Calculated properties

short-circuited Ru(0001)/wurtzite Al0.67Sc0.33N(0001)/Ru(0001) capacitor, 8 cation planes thick, ordered alloy with zigzag chains of the rarer cation, hcp Ru strained to fit the film, abrupt single-domain model, with 1/3 N added for each outermost cation at its top interface, polarized away from the top interface, at the interface that the polarization points away from | r2SCAN+rVV10 (remark: not checked against measurements) | areal density of N-N bonds: 1.2 per nm² | shortest length of N-N bonds: 1.39 Å | mean length of N-N bonds: 1.39 Å
IrO2/o-Hf0.5Zr0.5O2/IrO2 stack in short circuit ((001)-oriented Pca2_1 film, O-terminated (100) electrodes), 8 cation planes thick, ordered alloy, rutile IrO2 strained to fit the film, abrupt single-domain model, polarization counted from cubic fluorite, with 1/2 N added for each outermost cation at its top interface, polarized toward the top interface, at the interface that the polarization points toward | r2SCAN+rVV10 (remark: not checked against measurements; the film reconstructed here) | areal density of N-N bonds: 1.3 per nm² | shortest length of N-N bonds: 1.16 Å | mean length of N-N bonds: 1.16 Å